## YInSe3 [P3m1]
r2SCAN+rVV10 results
rms displacement along one axis at 0 K (Y): 0.042 Å
rms displacement along one axis at 0 K (In): 0.042 Å
rms displacement along one axis at 0 K (Se): 0.045 Å

## Ca2YOsO6 [P21/c], 189Os Mössbauer spectrum
r²SCAN results
quadrupole coupling (Os): -2.18 mm/s
field gradient Vzz (Os): -3.06 ×10²¹ V/m²
field gradient's asymmetry (Os): 0.94

## GeO2 [I-4m2], at 300 K
r²SCAN results
frequency below which heat is carried in 100 nm grains (50%): 70 cm-1
frequency below which heat is carried in 100 nm grains (90%): 178 cm-1

## BaAu2Al2 [I4/mmm], 197Au Mössbauer spectroscopy
r²SCAN results
quadrupole splitting (Au): 1.21 mm/s
field gradient Vzz (Au): 11.4 ×10²¹ V/m²
field gradient's asymmetry (Au): 0.00

## Co3Pt7 [C2/m]
r²SCAN results
spin polarisation at Fermi level: -20 %

## LaIrAl3 [I4mm]
r²SCAN results
quadrupole coupling size (Ir): 15.3 MHz
highest NQR line (Ir): 7.67 MHz

## BiMgVO5 [P2_1/c], Pb at the Bi position (Pb_{Bi}), in the growth that favours it most
r2SCAN with HSE06 band edges results
formation energy with Fermi level in mid gap: 0.35 eV

## cubic Ag3PO4
GW (G0W0 from r2SCAN) results
calculated least direct gap: 2.56 eV
calculated band gap with spin-orbit coupling: 2.40 eV
calculated least direct gap with spin-orbit coupling: 2.53 eV